Calculated properties

A (10-10)-cut slab of WTi2O6 (roughly 13 angstroms thick, using the ordered phase's crystallographic axes, outermost titanium atoms replaced by vanadium) was studied in hybrid DFT (HSE06), where its magnetic moment per atom equals 0.30 Bohr magnetons per atom. Within LAK, Mn4VFeGe2N2 (space group No. 97) (remark: doubtful) is found to have a magnetic moment per atom of 1.53 Bohr magnetons per atom. NaNdSe2 (space group No. 166) was studied in sX-LDA, where its magnetic moment per atom equals 0.75 Bohr magnetons per atom. Within mBEEF, L12 Fe3Al is found to have a magnetic moment per atom of 1.80 Bohr magnetons per atom. In the lab, Fe3Al (Fm-3m) shows a saturation moment per atom of 1.3 μB.